Calculated properties

With HSE06, we obtain for Mn(Ge) in diamond-cubic germanium in Fd-3m (lowest-energy configuration for each charge state) a relaxation volume ΔV_rel of the 0 charge state of 5.7 Å³, a lower bound over defect orientations of the formation energy change per unit tensile biaxial strain in the (001) plane, defect charge 0 of -67 meV/%, a max. slope of formation energy vs. (001) biaxial tensile strain across orientational variants of the defect, charge 0 of -17 meV/%, a lowest slope of formation energy vs. tensile strain among defect orientations, uniaxial stress along [110], charge 0 of -72 meV/% and a maximum ∂E_form/∂ε over orientations, uniaxial tension along [110] with lateral relaxation, charge state 0 of 7 meV/%.